{"compound": "alpha-Al2O3", "space_group": "R-3c, rhombohedral", "system": "germanium on the aluminum site next to hydrogen at an interstitial site, charge +1, spin 1/2, about C1 symmetry, nucleus: O with 3 Al at 1.84 to 1.96 Å and 1 Ge at 1.94 Å, 1.94 Å from the atom with the most spin", "method": "r2SCAN on HSE06 geometries", "remark": "this charge is never the stable one; in a test radical the isotropic part was over 25% off the all-electron value", "isotropic ¹⁷O hyperfine coupling a [MHz]": -145, "axial ¹⁷O hyperfine coupling b (A∥ = a + 2b) [MHz]": -20.6}
{"compound": "alpha-quartz SiO2", "space_group": "P3221", "system": "C on O's site next to interstitial F, charge 0, spin 1/2, about C1 symmetry, nucleus: O with 2 Si at 1.61 Å, 2.77 Å from the atom with the most spin", "method": "PBEsol on HSE06 geometries", "isotropic ¹⁷O hyperfine coupling a [MHz]": -6.51, "axial ¹⁷O hyperfine coupling b (A∥ = a + 2b) [MHz]": -3.15, "quadrupole coupling eQVzz/h of ¹⁷O [MHz]": -4.55, "net spin on the atom (in its Voronoi cell) [electrons]": 0.021}
{"compound": "monoclinic HfO2", "space_group": "P21/c, monoclinic", "system": "oxygen self-interstitial, charge +1, spin 1/2, about C1 symmetry, nucleus: O with 1 O at 1.38 Å and 3 Hf at 2.17 to 2.34 Å, 1.38 Å from the atom with the most spin", "method": "DD-PBE0 on HSE06 geometries", "isotropic ¹⁷O hyperfine coupling a [MHz]": -16.9, "axial ¹⁷O hyperfine coupling b (A∥ = a + 2b) [MHz]": -29.5, "quadrupole coupling eQVzz/h of ¹⁷O [MHz]": -15.6, "net spin on the atom (in its Voronoi cell) [electrons]": 0.143}
{"compound": "wurtzite ZnO", "system": "zinc monovacancy next to hydrogen at an interstitial site, charge +1, spin 1, about Cs symmetry, nucleus: O with 4 Zn at 1.95 to 1.99 Å, 3.04 Å from the atom with the most spin, mean of 2 alike", "method": "HSE", "isotropic ¹⁷O hyperfine coupling a [MHz]": -1.80, "axial ¹⁷O hyperfine coupling b (A∥ = a + 2b) [MHz]": -3.01, "quadrupole coupling eQVzz/h of ¹⁷O [MHz]": -0.68, "field-gradient asymmetry η": 0.29, "net spin on the atom (in its Voronoi cell) [electrons]": 0.032, "net s spin on the atom (in its PAW sphere) [electrons]": 0.001}
{"compound": "β-Ga2O3", "system": "gallium self-interstitial, charge +2, spin 1/2, about Cs symmetry, nucleus: O with 4 Ga at 1.90 to 2.12 Å, 1.9 Å from the atom with the most spin, mean of 2 alike", "method": "DD-PBE0 on HSE06 geometries", "remark": "this charge is never the stable one", "isotropic ¹⁷O hyperfine coupling a [MHz]": -76.2, "axial ¹⁷O hyperfine coupling b (A∥ = a + 2b) [MHz]": -10.1, "quadrupole coupling eQVzz/h of ¹⁷O [MHz]": 1.82, "net spin on the atom (in its Voronoi cell) [electrons]": 0.066}
{"compound": "zircon-type HfSiO4", "system": "hafnium monovacancy, charge +2, spin 1, about C2 symmetry, nucleus: O with 1 Si at 1.63 Å and 2 Hf at 2.12 to 2.33 Å, 2.65 Å from the atom with the most spin, mean of 2 alike", "method": "HSE", "remark": "the state is in doubt", "isotropic ¹⁷O hyperfine coupling a [MHz]": -4.60, "axial ¹⁷O hyperfine coupling b (A∥ = a + 2b) [MHz]": -4.09, "quadrupole coupling eQVzz/h of ¹⁷O [MHz]": 2.86, "field-gradient asymmetry η": 0.85, "net spin on the atom (in its Voronoi cell) [electrons]": 0.045, "net s spin on the atom (in its PAW sphere) [electrons]": 0.001}
{"compound": "rutile (TiO2)", "system": "copper on the titanium site, charge 0, spin 3/2, about C1 symmetry, nucleus: O with 3 Ti at 1.93 to 2.03 Å, 4.58 Å from the atom with the most spin, mean of 2 alike", "method": "PBEsol on HSE06 geometries", "remark": "a lower, rearranged state exists", "isotropic ¹⁷O hyperfine coupling a [MHz]": -1.17, "axial ¹⁷O hyperfine coupling b (A∥ = a + 2b) [MHz]": -2.25, "quadrupole coupling eQVzz/h of ¹⁷O [MHz]": 1.03, "net spin on the atom (in its Voronoi cell) [electrons]": 0.040}
{"compound": "HfZrO4", "space_group": "Pc", "system": "Ti on Hf's site, polar orthorhombic phase, Hf and Zr in alternate (001) planes, charge -2, spin 1, about C1 symmetry, nucleus: O with 2 Zr at 2.03 to 2.17 Å and 1 Hf at 2.10 Å, 3.59 Å from the atom with the most spin", "method": "HSE", "isotropic ¹⁷O hyperfine coupling a [MHz]": -2.40, "axial ¹⁷O hyperfine coupling b (A∥ = a + 2b) [MHz]": -0.63, "quadrupole coupling eQVzz/h of ¹⁷O [MHz]": 1.36, "field-gradient asymmetry η": 0.58, "net spin on the atom (in its Voronoi cell) [electrons]": 0.012, "net s spin on the atom (in its PAW sphere) [electrons]": 0.001}
{"compound": "monoclinic ZrO2", "space_group": "P21/c, monoclinic", "system": "titanium on the zirconium site, charge +1, spin 1/2, about C1 symmetry, nucleus: O with 3 Zr at 2.16 to 2.24 Å and 1 Ti at 2.29 Å, 2.85 Å from the atom with the most spin", "method": "r2SCAN on HSE06 geometries", "remark": "a lower, rearranged state exists; in a test radical the isotropic part was over 25% off the all-electron value", "isotropic ¹⁷O hyperfine coupling a [MHz]": -3.55, "axial ¹⁷O hyperfine coupling b (A∥ = a + 2b) [MHz]": -3.63}
{"compound": "InGaZnO4", "space_group": "P2/m, monoclinic", "system": "aluminum on the gallium site next to an oxygen self-interstitial, Ga and Zn ordered in rows, charge +1, spin 1/2, about Cs symmetry, nucleus: O with 1 O at 1.31 Å and 2 In at 2.27 Å, part of the defect, 1.31 Å from the atom with the most spin", "method": "r2SCAN on HSE06 geometries", "remark": "in a test radical the isotropic part was over 25% off the all-electron value", "isotropic ¹⁷O hyperfine coupling a [MHz]": -54.8, "axial ¹⁷O hyperfine coupling b (A∥ = a + 2b) [MHz]": -72.4}